The band of the Hf-H stretch of HfH bonded to five C, N and O (one mode per cell) at the reacting site after the step O-Hf(C5H5)(NMe2)2* → O-HfH(C5H5)(NMe2)* + MeN=CH2 (earlier: HfCp(NMe2)3 binds at O-H and loses NMe2 as HNMe2) on hydroxylated (101) face of α-cristobalite SiO2 with 4.9 OH nm⁻² present as single silanols (1.6 nm² per periodic cell) was studied in PBEsol (remark: such values missed their lab check in r2SCAN+rVV10; the product may have lower forms), where its wave number (harmonic) equals 1513 cm^-1.
The band of the symmetric Si-H stretch of SiH2 bonded to Cl and Si (one mode per cell) at the reacting site after the step SiH2Cl2(g) → SiH2Cl* + Cl* (at an adatom and the nearest rest atom (bare Si and bare Si)) on clean Si(111)-2×2 with adatoms (1.5 nm² per periodic cell) was studied in PBEsol (remark: the product may have lower forms), where its wave number (harmonic) equals 2130 cm^-1.
Within PBEsol, the band of the antisymmetric C-F stretch of CF bonded to C and two F (mixed with the skeletal bend at C bonded to C and three F; the higher in wavenumber of 2 such; one mode per cell) at the reacting site after the step OH* + CF3COOH → O2CCF3* + H2O on hydroxylated (-111) surface of monoclinic HfO2 with 2.3 terminal OH/nm² and 2.3 bridging OH/nm² (1.3 nm² per periodic cell) (remark: such values missed their lab check in r2SCAN+rVV10; the product may have lower forms) is found to have a wave number (harmonic) of 1192 cm^-1.
Within r²SCAN+rVV10, the band of the bend of OH bonded to two Al (one mode per cell) at the reacting site after the step O-HfCl3* + H2O → O-HfCl2(OH)* + HCl (earlier: HfCl4 binds at O-H and loses Cl as HCl) on surface-hydroxylated α-Al2O3(0001) with bridge-bonded OH at an areal density of 15.3 nm⁻² (1.4 nm² per periodic cell) (remark: such values missed their lab check in r2SCAN+rVV10; the product may have lower forms) is found to have a wave number (harmonic) of 973 cm^-1 and a harmonic frequency ω of the deuterated analog (D for H) of 733 cm^-1.
Within PBEsol, the band of the bend of NH bonded to two Si (mixed with the antisymmetric Si-N stretch of NH bonded to two Si; the higher in wavenumber of 2 such; 9 modes per cell) on β-Si3N4(0001) functionalized with NH2 at 6.0/nm² and NH at 6.0/nm² (1.5 nm² per periodic cell) (remark: such values missed their lab check in r2SCAN+rVV10) is found to have an intensity-weighted band center in the harmonic approximation of 1186 cm^-1.